Calculated properties

Calculations on ScIn₂GaO₆ (R3) ((0001) plane strained biaxially by +3%) with MACE-MPA-0 (machine-learned potential) yield an energy relative to the unstrained structure of 21.37 meV per atom and a half-trace of the in-plane stress tensor (compression negative) of 9.296 GPa. Calculations on ordered Mg₀.₁₂₅Zn₀.₈₇₅O (C2/m) ((001) plane strained biaxially by -0.5%) with rigid-ion Morse (force field) yield an energy relative to the unstrained structure of 0.527 meV per atom and a half-trace of the in-plane stress tensor (compression negative) of -1.891 GPa. Calculations on YIn₃N₄ (Cmmm) ((100) plane strained biaxially by -1.5%) with DFT (PBE) yield an energy relative to the unstrained structure of 6.511 meV per atom and a half-trace of the in-plane stress tensor (compression negative) of -5.082 GPa. With DFT (PBEsol), we obtain for Ba₃Al₂TiO₈ (Cm) ((001) plane strained biaxially by +0.5%) an energy relative to the unstrained structure of 0.278 meV per atom and a half-trace of the in-plane stress tensor (compression negative) of 0.733 GPa.